DFT-r2SCAN run on RhOsO4 [Cmmm] finished: Os spin moment magnitude (with SOC) = 0.19 Bohr magnetons
DFT-r2SCAN run on Sr2CoPtN [P4/mmm] finished: Co spin moment magnitude (with SOC) = 1.40 Bohr magnetons